First-principles data

formula & symmetry & case & theory & result \\
\hline
CGe$_{2}$O$_{2}$ & I$\bar{4}$m2 & - & PBE+D3(BJ) & lattice constant a 3.131 Å; lattice constant c 12.41 Å; density 5.168 g/cm³; mean distance to the nearest neighbour 1.846 Å; mean distance from Ge to its 4 nearest neighbours 1.882 Å \\
Fe3Co & Cmmm & - & DFT-PBE & lattice constant a 2.839 Å; lattice constant b 4.031 Å; lattice constant c 8.057 Å; density 8.155 g/cm³; mean distance to the nearest neighbour 2.455 Å; shortest distance between two atoms 2.452 Å \\
NbSe$_{2}$Te$_{2}$W & P$\bar{6}$m2 & tantalum-for-tungsten substitution (Ta$_\text{W}$), 1 out of 4 & PBE+D3(BJ) & lattice constant a 3.467 Å; lattice constant c 13.01 Å; mean distance from the doped site to its 6 nearest neighbours 2.773 Å; change in volume per atom 1.053 % \\
MgNa$_{6}$O$_{4}$ & P6$_{3}$mc & - & DFT-PBE & lattice constant a 7.667 Å; lattice constant c 5.924 Å \\
MnPd2Li & Fm-3m & Bi substituting for Li, 1 in 8 & DFT-PBEsol & lattice constant a 6.081 Å; mean distance from the doped site to its 8 nearest neighbours 2.733 Å; change in volume per atom 3.372 % \\
IrO$_{4}$Pt & P$\bar{4}$2$_{1}$m & nitrogen-for-oxygen substitution (N$_\text{O}$) (next to 1 Ir and 2 Pt), 1 out of 16 & DFT-PBE & lattice constant a 4.573 Å; lattice constant c 6.380 Å; mean distance from the doped site to its 3 nearest neighbours 1.947 Å; change in volume per atom -0.129 % \\
GeSiN2O & Cc & Al substituting for Ge, 16.7% Al & DFT (LDA) & lattice constant a 9.144 Å; lattice constant b 5.637 Å; lattice constant c 4.979 Å; mean distance from the doped site to its 4 nearest neighbours 1.814 Å; change in volume per atom 1.205 % \\
Cr$_{2}$F$_{6}$KTl & Fm$\bar{3}$m & - & DFT-PBEsol & lattice constant a 8.287 Å \\
C$_{4}$GeSi$_{5}$ & Cm & - & DFT-r2SCAN & lattice constant a 10.78 Å; lattice constant b 3.163 Å; lattice constant c 8.008 Å \\
Ga$_{2}$SeTe & P$\bar{6}$m2 & - & PBE+D3(BJ) & lattice constant a 3.932 Å; lattice constant c 16.39 Å \\
BiS$_{3}$Sb & Cm & - & PBE+D3(BJ) & lattice constant a 14.32 Å; lattice constant b 3.842 Å; lattice constant c 8.829 Å \\
gallium monoarsenide & - & antimony-for-arsenic substitution (Sb$_\text{As}$), 1 out of 16 & DFT-PBEsol & lattice constant a 5.717 Å; mean distance from the doped site to its 4 nearest neighbours 2.597 Å; change in volume per atom 1.421 % \\
Pt$_{3}$S$_{6}$Se$_{2}$Sn & P3m1 & antimony-for-selenium substitution (Sb$_\text{Se}$) (site 2 of 2), 1 out of 6 & PBE+D3(BJ) & lattice constant a 3.666 Å; lattice constant c 19.91 Å; mean distance from the doped site to its 3 nearest neighbours 2.600 Å; change in volume per atom 0.202 % \\
HfSn3O8 & C2/m & N substituting for O (site 3 of 3), 1 in 16 & DFT (LDA) & lattice constant a 9.526 Å; lattice constant b 6.404 Å; lattice constant c 4.763 Å; mean distance from the doped site to its 3 nearest neighbours 2.090 Å; change in volume per atom 0.972 % \\
ZrSnO4 & Cmmm & Sb substituting for Sn, 1 in 4 & DFT (LDA) & lattice constant a 6.768 Å; lattice constant b 6.829 Å; lattice constant c 3.213 Å; mean distance from the doped site to its 6 nearest neighbours 2.083 Å; change in volume per atom 0.892 % \\
Sb$_{4}$SeTe$_{5}$ & P$\bar{1}$ & - & rev-vdW-DF2 & lattice constant a 4.271 Å; lattice constant b 7.392 Å; lattice constant c 10.37 Å \\